crystal & symmetry & method & remark & energy per atom referenced to the Fmmm structure [meV atom⁻¹] \\
\hline
CuGe2 & I4/mmm & AM05 & doubtful: it includes the strain energy of another functional's geometry & 150.5 \\